DFT results

Formula	Symmetry	Case	Theory	Remark	Result	lab value
CaIn2S4	I422	-	PBEsol+D3(BJ)	-	computed min. direct gap 2.116 eV	CaIn2S4 (Fd-3m): optical gap = 2.03 eV (powder, direct, hydrothermal microspheres, UV-Vis DRS Tauc plot)
Pt5Al3	Cmmm, No. 65	-	r²SCAN	-	average volume per atom 14.6 Å3/atom	-
HfCoSi	Pnma, No. 62	-2% biaxial strain in the (010) plane	PBEsol	-	near-Fermi-level density of states (DOS, window half-width ≈ 0.4 eV) 0.697 states/eV per atom; strain energy per atom 12.00 meV/atom; average in-plane normal stress (+ tensile, − compressive) -6.910 GPa	-
Y4RuNi3	I4/mmm	I4/mmm order with 50% unlike pairs	OFR2	doubtful: it includes the strain energy of another functional's geometry	energy difference ΔE with respect to the P4/mmm ordered configuration 7.896 meV/atom	-